According to LAK ΔSCF on r2SCAN geometries, a Zn atom (neighbours O at 1.92, 1.96 and 1.97 Å; H at 1.87 Å; nearest metal In at 2.96 Å; 1.87 Å from the defect) at an O vacancy holding one H (charge +1; as H on metal; the missing O was bonded to 2 In and 1 Zn; nearest metals In at 2.0 Å, Zn at 2.1 Å, In at 2.1 Å, Zn at 2.9 Å and Ga at 3.6 Å) in amorphous phase of In-Ga-Zn-O with 2:1:2 cation stoichiometry (remark: not checked against measurements; a learned potential made the glass; without the cell's charged background, about 0.2 eV higher per unit of positive charge) has a ΔEB(Zn 2p) with respect to the pristine-film Zn average of 0.68 eV.

At the HSE06 ΔSCF on r2SCAN geometries level, the metal atom (of those within 4 Å) whose 1s level changes most at an O vacancy (charge +2) in a-In-Zn-O (cation ratio In:Zn = 1:2) (remark: not checked against measurements; a learned potential made the glass; without the cell's charged background, about 0.2 eV higher per unit of positive charge; some sites include a lasting rearrangement of the glass) shows a Zn 2p BE shift vs. the defect-free film's Zn mean (average of 22 Zn sites) of 0.72 eV, a minimum Zn 2p core-level binding-energy shift over 22 Zn sites (relative to the Zn mean in the defect-free film) of -0.20 eV, a Zn 2p binding energy minus its mean over Zn atoms in the defect-free film, highest of 22 sites where the atom in question is Zn of 1.41 eV, an average Zn 2p binding energy shift of the 15 Zn atoms coordinated by 3 O, with respect to the Zn average in the defect-free film of 0.91 eV and an average Zn 2p binding energy shift of the 7 Zn atoms coordinated by 4 O, with respect to the Zn average in the defect-free film of 0.31 eV.

According to LAK ΔSCF on r2SCAN geometries, a Zn atom (with a share of the trapped electrons; neighbours O at 1.95, 2.02 and 2.02 Å; nearest metal In at 2.55 Å; 4.16 Å from the defect) at interstitial H (charge -1; as a hydroxyl; nearest metals Zn at 2.4 Å, Zn at 2.4 Å, Zn at 2.7 Å, Zn at 2.7 Å and Zn at 3.0 Å) in a-In-Zn-O (cation ratio In:Zn = 1:5) (remark: not checked against measurements; a learned potential made the glass; it may ionize in a larger cell; metals trap two of the electrons, and in HSE06 such forms are almost never as stable as charge +1; includes a lasting rearrangement of the glass; without the cell's charged background, about 0.2 eV higher per unit of positive charge) has a ΔEB(Zn 2p) with respect to the pristine-film Zn average of -0.22 eV.

At the PBEsol ΔSCF on r2SCAN geometries level, the Cl_Se-N_Se associate in zinc(II) selenide (ZnSe) (charge 0, atom: Zn with 1 N at 1.92 Å and 2 Se at 2.47 Å, 1.9 Å from the defect) (remark: such values missed their lab check, which had only other elements) shows a Zn 2p core-level shift (CLS) referenced to the ideal bulk crystal of 0.04 eV.

At the r2SCAN ΔSCF level, a Zn atom (with a share of the trapped electrons; neighbours O at 1.94, 1.96 and 2.09 Å; nearest metal Ga at 2.43 Å; 4.21 Å from the defect) at interstitial H (charge -1; as a hydroxyl; nearest metals Ga at 2.5 Å, Zn at 2.5 Å, In at 3.0 Å, In at 3.0 Å and Ga at 3.0 Å) in amorphous phase of In-Ga-Zn-O with 1:3:6 cation stoichiometry (remark: not checked against measurements; a learned potential made the glass; it may ionize in a larger cell; metals trap two of the electrons, and in HSE06 such forms are almost never as stable as charge +1; without the cell's charged background, about 0.2 eV higher per unit of positive charge) shows a ΔEB(Zn 2p) with respect to the pristine-film Zn average of -0.46 eV.

According to HSE06 ΔSCF on r2SCAN geometries, a Zn atom (with a share of the trapped electrons; neighbours O at 1.96, 2.05 and 2.19 Å; nearest metal Zn at 2.64 Å; 1.65 Å from the defect) at an O vacancy (charge 0; the missing O was bonded to 4 Zn; nearest metals Zn at 1.6 Å, Zn at 1.7 Å, Zn at 1.7 Å, Zn at 2.0 Å and Zn at 3.1 Å) in a-Ga-Zn-O (cation ratio Ga:Zn = 1:5) (remark: not checked against measurements; a learned potential made the glass) has a ΔEB(Zn 2p) with respect to the pristine-film Zn average of 0.78 eV.

At the r2SCAN ΔSCF on HSE06 geometries level, a Zn atom (bonded to 3 O at 1.86 to 2.25 Å, 1 Zn at 2.59 Å and 1 Ga at 2.79 Å; 1.7 Å from the defect's centre; 0.8 Å into the amorphous InGaZnO4 from the interface) at an O vacancy (charge 0; 2.2 Å into the amorphous InGaZnO4 from the interface) in a stack of amorphous SiO2 on amorphous InGaZnO4 (remark: atoms' shifts narrowly missed their lab check; one small model of the interface) shows a Zn 2p core-level shift relative to the same atom in the defect-free structure of 0.38 eV.

At the HSE06 ΔSCF on r2SCAN geometries level, a Zn atom (neighbours O at 1.93, 1.94 and 1.97 Å; H at 1.67 Å; nearest metal Zn at 2.72 Å; 1.67 Å from the defect) at an O vacancy holding two H (charge 0; as two H on metals; the missing O was bonded to 3 In; nearest metals In at 1.9 Å, In at 2.3 Å, In at 2.4 Å, Zn at 3.2 Å and Zn at 3.3 Å) in a-In-Zn-O (cation ratio In:Zn = 1:1) (remark: not checked against measurements; a learned potential made the glass; includes a lasting rearrangement of the glass) shows a ΔEB(Zn 2p) with respect to the pristine-film Zn average of -0.21 eV.

At the LAK ΔSCF on r2SCAN geometries level, a Zn atom (neighbours O at 1.83, 1.93 and 2.02 Å; nearest metal In at 3.19 Å; 2.32 Å from the defect) at an O vacancy (charge +2; the missing O was bonded to 2 In and 2 Zn; nearest metals Zn at 2.3 Å, In at 2.3 Å, In at 2.3 Å, Zn at 2.8 Å and Zn at 3.2 Å) in amorphous phase of In-Ga-Zn-O with 1:1:2 cation stoichiometry (remark: not checked against measurements; a learned potential made the glass; without the cell's charged background, about 0.2 eV higher per unit of positive charge) shows a ΔEB(Zn 2p) with respect to the pristine-film Zn average of 0.88 eV.

At the HSE06 ΔSCF on r2SCAN geometries level, the nearest metal to an H on metal at an O vacancy holding one H (charge +1) in amorphous phase of In-Ga-Zn-O with 1:2:1 cation stoichiometry (remark: not checked against measurements; a learned potential made the glass; without the cell's charged background, about 0.2 eV higher per unit of positive charge; some sites include a lasting rearrangement of the glass) shows a minimum Zn 2p core-level binding-energy shift over 4 Zn sites (relative to the Zn mean in the defect-free film) of -0.28 eV and a Zn 2p binding energy minus its mean over Zn atoms in the defect-free film, highest of 4 sites where the atom in question is Zn of 0.57 eV.

At the HSE06 ΔSCF on r2SCAN geometries level, a Zn atom (neighbours O at 1.91, 1.93, 2.03 and 2.04 Å; nearest metal Zn at 2.92 Å) in a-Ga-Zn-O (cation ratio Ga:Zn = 1:2) (undefected host, quenched structure no. 3) (remark: not checked against measurements; a learned potential made the glass) shows a ΔEB(Zn 2p) with respect to the pristine-film Zn average of 0.04 eV.

At the r2SCAN ΔSCF level, a Zn atom (neighbours O at 1.91, 1.93, 1.96 and 2.18 Å; nearest metal Zn at 2.93 Å) in amorphous In-Zn oxide (In:Zn = 2:1) (defect-free, quenched sample 5) (remark: not checked against measurements; a learned potential made the glass) shows a ΔEB(Zn 2p) with respect to the pristine-film Zn average of -0.12 eV.

According to PBEsol ΔSCF on r2SCAN geometries, the In_Ga-Zn_Ga associate in monoclinic gallium(III) oxide (charge -1, on the Ga site with 6 O at 1.94 to 2.07 Å, atom: Zn with 6 O at 1.99 to 2.24 Å, part of the defect) (remark: such values missed their lab check, which had only other elements) has a Zn 2p core-level binding energy shift relative to substitutional Zn on the Ga site in charge state -1 of 0.02 eV.

At the r2SCAN ΔSCF level, the Zn_Ga-V_As associate in CuAu-I ordered GaInAs₂ (In and Ga in alternate (001) planes (the real alloy is mostly random), charge 0, atom: Zn with 3 As at 2.39 to 2.40 Å, part of the defect) (remark: such values missed their lab check, which had only other elements; one k-point can split like atoms by about 0.3 eV) shows a Zn 2p core-level binding energy shift relative to substitutional Zn on the Ga site in charge state -1 of 0.70 eV, an initial-state component of the Zn 2p XPS chemical shift, referenced to zinc substituting for gallium in the -1 charge state of 0.61 eV and a final-state component of the Zn 2p CLS (vs. Zn_Ga with q = -1) of 0.09 eV.

According to HSE06 ΔSCF on r2SCAN geometries, a random atom in amorphous phase of In-Ga-Zn-O with 1:4:1 cation stoichiometry (undefected) (remark: not checked against measurements; a learned potential made the glass) has an average Zn 2p binding energy shift of the 9 Zn atoms coordinated by 4 O, with respect to the Zn average in the defect-free film of 0.02 eV and an average Zn 2p binding energy shift of the 7 Zn atoms coordinated by 5 O, with respect to the Zn average in the defect-free film of -0.11 eV.

According to r2SCAN ΔSCF, a Zn atom (neighbours O at 1.97, 1.98 and 1.99 Å; H at 1.68 Å; nearest metal Ga at 2.89 Å; 1.68 Å from the defect) at interstitial H (charge -1; as H on metal; nearest metals Zn at 1.7 Å, Zn at 1.7 Å, Ga at 2.6 Å, Ga at 3.0 Å and Zn at 3.6 Å) in amorphous phase of In-Ga-Zn-O with 1:3:2 cation stoichiometry (remark: not checked against measurements; a learned potential made the glass; usually not the lowest form at this charge; without the cell's charged background, about 0.2 eV higher per unit of positive charge) has a ΔEB(Zn 2p) with respect to the pristine-film Zn average of 0.04 eV.

At the r2SCAN ΔSCF level, a Zn atom (with a share of the trapped electrons; neighbours O at 1.95, 2.07 and 2.10 Å; nearest metal Ga at 2.43 Å; 1.54 Å from the defect) at an O vacancy (charge 0; the missing O was bonded to 1 Ga and 2 Zn; nearest metals Ga at 1.4 Å, Zn at 1.5 Å, Zn at 1.8 Å, Ga at 3.3 Å and Ga at 3.4 Å) in a-Ga-Zn-O (cation ratio Ga:Zn = 1:1) (remark: not checked against measurements; a learned potential made the glass) shows a ΔEB(Zn 2p) with respect to the pristine-film Zn average of 0.48 eV.

According to HSE06 ΔSCF on r2SCAN geometries, Ge on Zn's site in zinc-blende ZnS [F-43m] (charge 0, atom: Zn with 4 S at 2.32 to 2.33 Å, 3.9 Å from the defect) (remark: such values missed their lab check, which had only other elements) has a Zn 2p core-level shift (CLS) referenced to the ideal bulk crystal of -0.01 eV.

At the r2SCAN ΔSCF level, a Zn atom (neighbours O at 1.95, 1.98 and 2.02 Å; H at 1.75 Å; nearest metal Zn at 3.11 Å; 1.75 Å from the defect) at interstitial H (charge -1; as H on metal; nearest metals Zn at 1.7 Å, In at 1.9 Å, Zn at 2.9 Å, Zn at 3.4 Å and Ga at 3.5 Å) in amorphous phase of In-Ga-Zn-O with 2:1:3 cation stoichiometry (remark: not checked against measurements; a learned potential made the glass; usually not the lowest form at this charge; includes a lasting rearrangement of the glass; without the cell's charged background, about 0.2 eV higher per unit of positive charge) shows a ΔEB(Zn 2p) with respect to the pristine-film Zn average of 0.65 eV.

At the PBEsol ΔSCF on HSE06 geometries level, a Zn atom (bonded to 4 O at 1.91 to 2.17 Å; 2.3 Å from the defect's centre; 0.2 Å into the amorphous HfO2 from the interface) at interstitial H (charge +1; 1.0 Å into the amorphous InGaZnO4 from the interface) in a stack of bilayer of a-HfO₂ on top of a-InGaZnO₄ (remark: atoms' shifts narrowly missed their lab check; one small model of the interface) shows a Zn 2p core-level shift relative to the same atom in the defect-free structure of 0.34 eV, an initial-state contribution to the Zn 2p core-level shift relative to the same atom without the defect of 0.46 eV and a final-state contribution to the Zn 2p core-level shift relative to the same atom without the defect of -0.12 eV.

At the r2SCAN ΔSCF level, a Zn atom (neighbours O at 1.88, 1.93 and 1.94 Å; nearest metal Zn at 3.01 Å; 2.13 Å from the defect) at an O vacancy (charge +2; the missing O was bonded to 4 Zn; nearest metals Zn at 1.8 Å, Zn at 1.9 Å, Zn at 2.0 Å, Zn at 2.1 Å and Zn at 3.0 Å) in a-In-Zn-O (cation ratio In:Zn = 1:3) (remark: not checked against measurements; a learned potential made the glass; without the cell's charged background, about 0.2 eV higher per unit of positive charge) shows a ΔEB(Zn 2p) with respect to the pristine-film Zn average of 0.86 eV.

At the LAK ΔSCF on r2SCAN geometries level, a Zn atom (neighbours O at 1.90, 1.97, 2.00 and 2.11 Å; nearest metal In at 3.00 Å) in a-In-Zn-O (cation ratio In:Zn = 5:1) (undefected host, quenched structure no. 6) (remark: not checked against measurements; a learned potential made the glass) shows a ΔEB(Zn 2p) with respect to the pristine-film Zn average of -0.09 eV.

At the LAK ΔSCF on r2SCAN geometries level, a Zn atom (neighbours O at 1.95, 2.08, 2.10 and 2.17 Å; H at 1.70 Å; nearest metal Ga at 2.82 Å; 1.7 Å from the defect) at an O vacancy with one H 2.9 Å away (charge -1; as H on metal; the missing O was bonded to 2 In, 1 Ga and 1 Zn; the metals nearest to the vacant site are In at 1.4 Å, Ga at 1.7 Å, In at 2.5 Å, Zn at 2.5 Å and In at 3.6 Å) in amorphous phase of In-Ga-Zn-O with 3:1:1 cation stoichiometry (remark: not checked against measurements; a learned potential made the glass; metals trap two of the electrons, and in HSE06 such forms are almost never as stable as charge +1; without the cell's charged background, about 0.2 eV higher per unit of positive charge) shows a ΔEB(Zn 2p) with respect to the pristine-film Zn average of 0.00 eV.

According to LAK ΔSCF on r2SCAN geometries, a Zn atom (neighbours O at 1.86, 1.91, 2.01 and 2.17 Å; nearest metal In at 3.10 Å; 3.87 Å from the defect) at interstitial H (charge +1; as a hydroxyl; nearest metals Ga at 2.7 Å, Ga at 2.7 Å, In at 2.8 Å, In at 2.8 Å and In at 3.0 Å) in amorphous phase of In-Ga-Zn-O with 4:1:1 cation stoichiometry (remark: not checked against measurements; a learned potential made the glass; without the cell's charged background, about 0.2 eV higher per unit of positive charge) has a ΔEB(Zn 2p) with respect to the pristine-film Zn average of -0.55 eV.